DFT results

Formula; Symmetry; System; Theory; V/N [Å3/atom]
Pb3SnSe2Te2; P4/mmm; uniaxial strain ∥ [110]: -1.5%; PBEsol; 30